{"formula": "gaseous Pt(CH3O)3F3", "xc": "r²SCAN-D4//ωB97X-D3(BJ)", "remark": "the singlet is spin-contaminated, so the true gap may be twice this; strong spin-orbit coupling is left out", "singlet–triplet gap (ES − ET) [kJ mol⁻¹]": 9.1}
{"formula": "indium zinc oxide (amorphous, 1 In per 3 Zn)", "case": "O atom (bonded to 1 In and 3 Zn at 1.98 to 2.07 Å), non-defective cell, melt-quench realization 5", "xc": "HSE06 on r²SCAN geometries", "remark": "such values missed their lab check; a learned potential made the glass", "¹⁷O quadrupole coupling C_Q (eQV_zz/h) [MHz]": 3.85}
{"formula": "H₃PO₄-mediated Si–N bond cleavage in the Si(OH)₃-NHSiH₃ cluster model of SiN_x in water", "case": "no extra explicit waters, [etchant] = 1 mol/L, by an associative mechanism", "xc": "PBE0-D3(BJ)/SMD//B3LYP-D4", "remark": "this method missed its lab check; ωB97M-V's Si-N barriers are far below those from measured etch rates", "Gibbs free energy barrier at 25 °C (largest rise from the reactants or any preceding minimum) [kJ mol⁻¹]": 26.3, "per-bond log10 TST rate (rate in s⁻¹) for 1 M etchant at T = 25 °C": 8.2}
{"formula": "sublimation Bi2(Et)4(s) → Bi2(Et)4(g)", "case": "molecular crystal in the P21/c structure, primitive cell of 2 formula units", "xc": "r²SCAN+rVV10//rev-vdW-DF2", "remark": "the same calculation in rev-vdW-DF2 missed its lab check on differences between like compounds", "sublimation energy at 0 K without ZPE [kJ mol⁻¹]": 106.5, "latent heat of sublimation at 298 K [kJ mol⁻¹]": 102.8}
{"formula": "gaseous Si(OH)2", "case": "name: dihydroxosilicon", "xc": "G0W0@ωB97X-D3(BJ)//ωB97X-D3(BJ)", "binding energy of occupied level 7 counted down from the HOMO, degenerate levels counted once [eV]": 19.2}
{"formula": "reaction SiCl* + H* → HCl* + Si* on Ni-terminated δ-Ni2Si(100) (axes b < a < c) precovered with 15.3 Si per nm²", "case": "1.05 nm² surface supercell", "xc": "r²SCAN+rVV10//rev-vdW-DF2", "remark": "the same calculation in rev-vdW-DF2 missed its lab check on clean surfaces' barriers; the barrier may be too high, as the path starts above the reactants' lowest state", "reverse barrier height, Eb,rev, from products at infinite separation on the surface [eV]": 0.78}
{"formula": "rhombohedral YOF", "sg": "R-3m", "case": "interstitial Pd", "xc": "r²SCAN with HSE06 band edges", "remark": "a lower state may be missing; less sure for a partly filled d or f shell; the host's gap may be too narrow", "trap level Et − Ev (2+/+) [eV]": 2.15, "trap depth Ec − Et (2+/+) [eV]": 4.49, "trap level Et − Ev (+/0) [eV]": 3.28, "trap depth Ec − Et (+/0) [eV]": 3.36, "trap level Et − Ev (0/2-) [eV]": 5.64, "trap depth Ec − Et (0/2-) [eV]": 1.00}
{"formula": "monoclinic HfO₂", "sg": "P2₁/c, No. 14", "case": "tungsten-for-hafnium substitution complexed with a lutetium-for-hafnium substitution (W_{Hf}–Lu_{Hf}), charge -1, spin 1, about C1 symmetry, nucleus: Lu with 7 O at 2.15 to 2.35 Å, part of the defect, 3.3 Å from the atom with the most spin", "xc": "r²SCAN on HSE06 geometries", "integrated spin magnetization in the atom's Voronoi volume [electrons]": 0.002}